r2SCAN run on lithium iron antimonide Li4FeSb2 (P4_122) finished: magnetization M = 0.00 μ_B/atom
r2SCAN+U run on MgNiF6 (P312) finished: theoretical density = 3.87 g cm⁻³, signed distance to the hull of all other phases (positive above) = 17 meV per atom
r2SCAN run on L12 ZnPt3 (Pm-3m) finished: ω_log = 11.2 meV, λL (clean limit, r2SCAN) = 37 nm, clean-limit coherence length (r2SCAN) = 326 nm, Fermi-surface variation of the superconducting energy gap Δ calculated with r2SCAN = 77 %, electron–phonon coupling constant times mean square phonon energy in r2SCAN = 91 meV²
PBEsol run on Mg3Ga intermetallic (Pm-3m) finished: coherence length ξ of the defect-free superconductor = 1411 nm, λ⟨ω²⟩ = 142 meV², defect-free London length λL = 30 nm, ω_log = 13.5 meV
Boltzmann transport with scattering in proportion to the density of states (r2SCAN's bands fitted to HSE06's, with spin-orbit coupling) run on caesium hydride (CsH) (Cmcm), temperature: 600, bands: hse06, doping: 20 finished: S (n-type, 10²⁰ cm⁻³, 600 K, τ ∝ 1/DOS) = -156 μV/K, thermoelectric power for 10²⁰ holes/cm³ at 600 K in the DOS scattering model = 252 μV/K
the Bethe-Salpeter equation (on r2SCAN's bands) run on MgBaAs2O7 (P-1) finished: first bright exciton's total oscillator strength = 0.10 per nm³, exciton singlet–triplet splitting = 370.0 meV, lowest bright exciton oscillator strength for optimally polarised light = 0.3 per nm³, BSE-calculated electron–hole binding energy of the lowest-lying spin-singlet exciton = 1.014 eV, energy of the first bright exciton relative to the lowest singlet exciton = 81 meV, energy of the first non-dark singlet exciton relative to the lowest singlet = 81 meV
r2SCAN run on BaZn5 intermetallic (P6/mmm) finished: theoretical density = 6.54 g cm⁻³, signed distance to the hull of all other phases (positive above) = 80 meV per atom, energy of cohesion = 1.75 eV per atom, density of states at the Fermi energy = 0.42 per eV per atom
r2SCAN run on bismuth mercury tin fluoride Bi2HgSnF5 (P-1), treated as non-magnetic finished: theoretical density = 7.44 g cm⁻³, energy of cohesion = 3.28 eV per atom
r2SCAN run on lithium magnesium neptunium oxide Li8MgNp2O12 (P-1) finished: magnetization M = 0.00 μ_B/atom
r2SCAN run on actinium telluride AcTe (P6_3/mmc) finished: magnetization M = 0.00 μ_B/atom
r2SCAN run on potassium magnesium zinc arsenide KMg2Zn2As3 (R-3m) finished: theoretical density = 3.93 g cm⁻³, energy of cohesion = 2.62 eV per atom
DD-RSH-CAM with spin-orbit coupling run on Ca2SbI (R-3m) finished: offset of the lowest direct gap above the band gap calculated with DD-RSH-CAM = 0.38 eV
r2SCAN run on lanthanum manganese copper germanide LaMnCuGe2 (P4/nmm) finished: heat of formation = -0.62 eV per atom
r2SCAN run on lanthanum copper aluminum germanide LaCuAl4Ge2 (R-3m) finished: magnetization M = 0.00 μ_B/atom
r2SCAN run on hafnium tantalum boride HfTaB4 (Immm) finished: V/N = 9.5 Å³ per atom
rev-vdW-DF2 run on PdBrF (P3m1) finished: heat of formation = -0.77 eV per atom
r2SCAN run on HfOsSi (Pnma) finished: heat of formation = -0.90 eV per atom
r2SCAN+rVV10 run on mercury(II) orthoborate (Hg3(BO3)2) (R-3c) finished: conduction-band density of states effective mass = 1.38 m_0, m*e along the lightest axis = 1.05 m_0, electron effective mass in the heaviest direction = 2.13 m_0, CB to CB+1 separation ΔE at the CBM k-point = 1.97 eV, hole DOS mass = 13.95 m_0, minimum eigenvalue of the hole effective-mass tensor = 2.70 m_0
G₀W₀@r2SCAN (with r2SCAN's spin-orbit coupling added) run on Ca2ScSbO6 (P21/c) finished: calculated lowest direct energy gap at the G0W0 level including spin–orbit interaction = 6.90 eV, calculated direct QP gap minus fundamental QP gap (G_0W_0, SOC included) = 0.20 eV
r2SCAN, for the best-conducting or the mean polarisation run on ZrRu2Be (Fm-3m), wavelength: 633, thickness: 10 finished: lowest plasmon energy (best-conducting or mean polarization) = 15.92 eV
r2SCAN, of the electrons alone, at long wavelengths run on calcium magnesium gallium nitride CaMg2GaN3 (Cm) finished: refractive index n = 2.307, optical birefringence = 0.105
HSE06 run on rubidium metazirconate (Rb2ZrO3) (Cmcm) finished: calculated smallest direct gap = 5.12 eV
r2SCAN+rVV10 run on tetragonal double perovskite AuAgCs2Cl6 finished: magnetization M = 0.00 μ_B/atom
r2SCAN run on platinum beryllium silicide PtBeSi (F-43m) finished: V/N = 14.3 Å³ per atom
DD-r2SCANH with spin-orbit coupling run on TlKCsAsS3 (P1) finished: calculated bandgap energy = 3.47 eV
r2SCAN+rVV10 run on ZnBr3Cl (Pmma) finished: minimum optical phonon frequency at q = 0 = -19 cm^-1, highest Γ-point phonon frequency including LO–TO splitting = 281 cm^-1
r2SCAN, of the electrons alone, at long wavelengths run on potassium hexafluorotantalate(V) (KTaF6) (P4_2/mcm) finished: optical birefringence = 0.007, refractive index n = 1.426
HSE06 run on TlSbSe2 (P1) finished: calculated bandgap energy = 1.37 eV [experimental value: TlSbSe2 (monoclinic, P21): band gap = 0.82 eV (single crystal)]
r2SCAN run on Li2PtIn intermetallic (F-43m) finished: heat of formation = -0.63 eV per atom
r2SCAN+rVV10 run on strontium hexaborate (SrB6O10) (Cm) finished: V/N = 14.4 Å³ per atom
rev-vdW-DF2 run on W3Se4S2 (P-6m2) finished: V/N = 27.8 Å³ per atom
r2SCAN+rVV10 run on sodium protactinium oxide NaPa3O8 (I4/mmm) finished: theoretical density = 9.21 g cm⁻³, energy of cohesion = 7.46 eV per atom